When a freestanding sheet of ordered PbS$_{0.5}$Se$_{0.5}$ (uniaxially strained in-plane by -1%, normal to a shortest lattice vector) is calculated with GGA-PBEsol (remark: doubtful), the E$_{vac}$ − E$_{CBM}$ is 3.12 eV.
We ran MACE-MPA-0 (machine-learned potential) on Cd$_2$MgO$_6$Sn$_3$ (P3m1) (remark: without LO-TO splitting) and found that its highest-frequency Γ mode without LO–TO splitting is 447 cm^-1.